First-principles data

Formula & Case & Functional & Remark & Result \\
\hline
Q³ α-cristobalite SiO$_{2}$(101) surface (4.9 SiOH nm⁻²) & band of the N-C stretch of CH3 bonded to N (one mode per cell) at the reacting site after the step O-HfCl3* + MeNH2 → O-HfCl2(NHMe)* + HCl (earlier: HfCl4 binds at O-H and loses Cl as HCl), supercell cross-section 1.6 nm² & rev-vdW-DF2 & not checked against measurements; the product may have lower forms & integrated IR absorption intensity per cell, polarised along the surface normal 64 km/mol \\
hydroxylated m-HfO$_{2}$(001) (7.6 μ-OH per nm²) & band of the O-H stretch of hydrogen-bonded OH bonded to two Hf (the 3rd highest in wavenumber of 3 such; one mode per cell) at the reacting site before the step O-H* + (O)2HfCl2* → (O)3HfCl* + HCl (earlier: HfCl4 binds at O-H and loses Cl as HCl, then the grafted group loses Cl as HCl to another O-H; one surface proton had also moved), supercell cross-section 1.1 nm² & rev-vdW-DF2 & not checked against measurements & integrated IR absorption intensity per cell, polarised along the surface normal 1.2 km/mol \\
amorphous InGaZnO$_{4}$ surface model (OH coverage = 6.9 nm⁻²) & band of the O-H stretch of OH bonded to Ga and In (2 modes per cell) at the reacting site before the step O-H* + AlMe3 → O-AlMe2* + CH4, supercell cross-section 1.2 nm² & DFT-PBEsol & not checked against measurements; one small patch, and a learned potential made the glass; rough, from few k-points & integrated IR absorption intensity per cell, summed over both in-plane polarisations 51 km/mol \\
otherwise hydrogen-covered silicon (110) face & band of the Si-H stretch of SiH bonded to three Si (the higher in wavenumber of 2 such; one mode per cell) at the reacting site after the step SiH3CH3(g) → SiH3* + CH3* (at two bonded surface atoms (bare Si and bare Si)), supercell cross-section 1.3 nm² & DFT-PBEsol & not checked against measurements; the product may have lower forms; rough, from few k-points & integrated IR absorption intensity per cell, summed over both in-plane polarisations 64 km/mol \\
β-Si3N4(0001) with 6.0 NH2 and 6.0 NH per nm² & band of the twist of CH2 bonded to C and N (mixed with the rock of CH3 bonded to C; one mode per cell) at the reacting site after the step N-Hf(NH2)(NEtMe)2* + NH3 → N-Hf(NH2)2(NEtMe)* + HNEtMe (earlier: Hf(NEtMe)4 binds at N-H and loses NEtMe as HNEtMe, then NH3 replaces the grafted group's NEtMe with NH2, releasing HNEtMe), 1.5 nm² cell & rev-vdW-DF2 & not checked against measurements; the product may have lower forms & integrated IR absorption intensity per cell, polarised along the surface normal 0.0 km/mol \\